Ag3MnF7, (010) film, about 11 Å thick (on the ordered crystal's own axes), with Na for the outermost Ag | PBEsol | electron affinity χ: 4.34 eV
orthorhombic TaMo$_2$Si$_6$ (C222), neutral point defect V$_{Si}$ (next to 2 Mo, 5 Si and 3 Ta), 36-atom simulation cell, with respect to the elemental phases | HSE06 (remark: doubtful: it includes the strain energy of another functional's geometry) | E$_{form}$: 2.13 eV